Calculated properties

- Mg3Zn3S5Se [P3m1]: PET-OMAD-S (machine-learned potential) shear modulus (Hill average) 22.00 GPa, Young's modulus (Hill average) 59.07 GPa, elastic constant C11 95.66 GPa, elastic constant C12 49.90 GPa, elastic constant C13 40.26 GPa, elastic constant C33 110.1 GPa